DFT-HSE06 gives TiNi5Cu2 [I4/mmm, no. 139] a volume of 11.3 A^3/atom.
DFT-r2SCAN predicts that Cr3FeAl4 [P4/mmm, no. 123] (remark: not the ground state) has a net spin moment of 1.28 Bohr magnetons per atom.
rVV10 predicts that C30H12O4 [P-1, no. 2] (P = 2 GPa) has a hole effective mass (harmonic mean over directions) of 1.399 m0.
PET-OMat-S (machine-learned potential) predicts that Lu4FeMg3 [P4/mmm, no. 123] (remark: without LO-TO splitting) has a highest-frequency Γ mode without LO–TO splitting of 207 cm⁻¹.
DFT (LDA) predicts that LuAgSe2 [P-421m, no. 113] (remark: doubtful: it includes the strain energy of another functional's geometry) has a formation energy of -1.15 eV/atom.
PET-OMat-S (machine-learned potential) predicts that TaRh5 [Cmmm, no. 65] has a lowest Γ-point phonon frequency excluding acoustic modes (imaginary reported as negative) of 123.1 cm⁻¹.
DFT-HSE06 gives Pd3Au2Ga2 [C2/m] a formation energy of -0.51 eV/atom.
MACE-MPA-0 (machine-learned potential) gives Sr2Au2PAs [P-6m2, no. 187] a Hill-averaged shear modulus GH of 31.79 GPa, a Hill-averaged Young's modulus of 80.25 GPa, a single-crystal elastic constant C11 of 119.4 GPa, a single-crystal elastic constant C12 of 45.80 GPa, a single-crystal elastic constant C13 of 29.77 GPa and a single-crystal elastic constant C33 of 74.93 GPa.